Computed values

1. Al4AsPSb2 [P1]: PET-OMat-S (machine-learned potential) polycrystalline longitudinal sound velocity 5.374 km s⁻¹, shear sound speed (polycrystalline) 3.082 km s⁻¹, Debye temperature ΘD from the average sound velocity 344.5 K
2. rhombohedral ordered ZnS₀.₅Se₀.₅ [#160], -1.2% uniaxial strain along [0001]: Stillinger-Weber (force field) elastic strain energy 1.080 meV per atom, tension-positive uniaxial stress -1.337 GPa